Computed values

Calculations on monoclinic C8H12O4S (No. 4) with r2SCAN+rVV10 yield an energy separation between the two highest valence bands of 0.00 eV.

With DFT (r2SCAN), we obtain for orthorhombic Hf2Ni2Cu (No. 71) a Hf 5d partial density of states at the Fermi level per eV per Hf atom of 1.00, a Ni 3d partial density of states at the Fermi level per eV per Ni atom of 0.33 and a Cu 3d partial density of states at the Fermi level per eV per Cu atom of 0.12.

Calculations on tetragonal Ba2Ag3InGa4 (No. 115) with DFT (r2SCAN) yield a size of the In NMR quadrupolar coupling C_Q of 98.3 MHz and a highest In NQR frequency of 16.4 MHz.

With DFT (r2SCAN), we obtain for LaSn5 (Immm) a bulk modulus K of 56 GPa.

Calculations on La4O4(PO4)Cl (Pmn21) with DFT (r2SCAN) yield a calculated min. direct gap of 4.97 eV.

Calculations on rhombohedral YRhGe2 (No. 166) with DFT (r2SCAN) yield a NN Rh–Ge separation of 2.53 Å and a NN Y–Ge separation of 2.94 Å.

With DFT (r2SCAN), we obtain for tetragonal Ti2VRh9 (No. 123) a closest Rh–Rh contact distance of 2.65 Å, a NN V–Rh separation of 2.65 Å and a NN Ti–Rh separation of 2.68 Å.

Calculations on orthorhombic Cs2KAm2Si4O14 (No. 65) with DFT (r2SCAN) yield a n(Cs 5p) per atom summed over filled states of 5.9, a mean energy of the filled cesium 5p states measured from the Fermi level of -7.78 eV, a n(K 3p) per atom summed over filled states of 5.9, a mean energy of the filled potassium 3p states measured from the Fermi level of -12.40 eV, a n(Am 6d) per atom summed over filled states of 1.4 and a mean energy of the filled americium 6d states measured from the Fermi level of -4.09 eV.

Calculations on HgSnSe (R3m) with r2SCAN+SOC yield a spin splitting of the valence band of 36 meV, a spin splitting of the conduction band of 8 meV and a spin-splitting parameter α of the conduction band of 0.28 eV Å.

Calculations on monoclinic CeSe2Br2 (No. 12) with r2SCAN+SOC yield a spin splitting of the valence band of 0.00 meV, a valence-band spin-splitting constant of 0.00 eV Å, a spin splitting of the conduction band of 0.00 meV and a spin-splitting parameter α of the conduction band of 0.00 eV Å.

Calculations on Ti4GaC2P (P-6m2) with DFT (r2SCAN) yield a reflectivity at 450 nm of 47 %, a reflectivity at 550 nm of 48 %, a reflectivity at 633 nm of 47 % and a reflectivity at 650 nm of 47 %.

Calculations on trigonal Hf4CP2N (No. 164) with DFT (r2SCAN) yield a NN Hf–N separation of 2.31 Å, a NN Hf–C separation of 2.32 Å and a NN Hf–P separation of 2.61 Å.

Calculations on orthorhombic BaRu2Ge2 (No. 70) with DFT (r2SCAN) yield an atomic volume of 21.6 Å3/atom.

Calculations on hexagonal LuPdAs (No. 189) with DFT (r2SCAN) yield a CIELAB lightness L* of 72, an a* (CIELAB colour) of 3, a colour coordinate b* of 1 and a CIELAB chroma C* of 3.

Calculations on orthorhombic KFeF3 (No. 65) with r2SCAN+U shifted to the HSE06 gap yield a refractive index n_a at 589 nm of 1.52, a n_b(589 nm) of 1.51 and an index of refraction for c-polarized light (589 nm) of 1.51.

With DFT (r2SCAN), we obtain for Pd5AgS (P4/mmm) a mean net atomic charge of Pd from Bader analysis of 0.04 e, a mean net atomic charge of Ag from Bader analysis of 0.14 e and a mean net atomic charge of S from Bader analysis of -0.32 e.

Calculations on chalcopyrite BeSnN2 with DFT (r2SCAN) yield an in-plane (ab) hole effective mass of 0.77 m₀ and a hole effective mass along the c axis of 0.91 m₀.

With r2SCAN+rVV10, we obtain for monoclinic Ba2PaP3 (No. 12) an atomic volume of 29.7 Å3/atom.

With r2SCAN+rVV10, we obtain for tetragonal La4SnSb2 (No. 122) a formation energy per atom of -1.21 eV/atom.

Calculations on monoclinic Fe8Co2Si (No. 12) with DFT (r2SCAN) (remark: metallic, and in good metals electrons carry most of the heat) yield a B/G of 2.20, a longitudinal elastic wave velocity (v_l) of 6.10 km/s, a transverse sound velocity of 3.25 km/s, an average sound speed v_avg of 3.63 km/s, a T_D of 479 K and an amorphous limit of the lattice thermal conductivity of 1.4 W/mK.

With DFT (r2SCAN), we obtain for monoclinic Ta2Cr4Zn3N3 (No. 15) a density of states at the Fermi energy of 0.37 per eV per atom.

With r2SCAN+rVV10, we obtain for AgSb2Te3 (Immm) a plasma energy ħω_p of 5.94 eV, a root-mean-square Fermi velocity of 10.3 ×10⁵ m/s, a resistivity–mean free path product (ρλ) of 16.1 ×10⁻¹⁶ Ω m², a lowest Drude plasma frequency of 3.86 eV, a largest intraband plasma frequency of 8.55 eV and a product of resistivity and electron mean free path along the most favourable axis of 9.31 ×10⁻¹⁶ Ω m².

With DFT (r2SCAN), we obtain for trigonal PdPtAl3 (No. 156) a formation energy per atom of -0.95 eV/atom.

With r2SCAN+SOC, we obtain for tetragonal TaCl4F (No. 82) a spin splitting of the valence band of 19 meV and a spin splitting of the conduction band of 0.00 meV.

With DFT (r2SCAN), we obtain for Sc3AgO (Pm-3m) an imaginary part of the interband dielectric function at 0.5 eV of 34, an imaginary part of the interband dielectric function at 0.75 eV of 26, an imaginary part of the interband dielectric function at 1 eV of 20, an imaginary part of the interband dielectric function at 1.25 eV of 19, an imaginary part of the interband dielectric function at 1.5 eV of 24 and an imaginary part of the interband dielectric function at 2 eV of 16.

With r2SCAN+rVV10, we obtain for rhombohedral K4LiCe3S8 (No. 166) a formation energy per atom of -1.89 eV/atom.

Calculations on V2CAs (P63/mmc) with DFT (r2SCAN) yield a mean net atomic charge of V from Bader analysis of 1.35 e, a mean net atomic charge of C from Bader analysis of -1.77 e and a mean net atomic charge of As from Bader analysis of -0.94 e.

With DFT (r2SCAN), we obtain for orthorhombic BaHo2NiO5 (No. 71) an average spin moment per Ni atom including induced moments of 1.9 μ_B.

With r2SCAN+U, we obtain for NiCr3O6 (R3) a formation energy relative to the convex hull of 28 meV atom⁻¹ and a calculated density of 5.36 g cm⁻³.

With hybrid DFT (HSE06), we obtain for CaP2O6 (Cc) a calculated band-gap energy of 7.69 eV.

Calculations on monoclinic RbTlHg2Cl6 (No. 15) with r2SCAN+rVV10 yield a formation energy per atom of -1.19 eV/atom.

Calculations on trigonal LiBiMnCl6 (No. 163) with r2SCAN+U+rVV10 yield a total magnetic moment per atom of 0.00 Bohr magnetons per atom.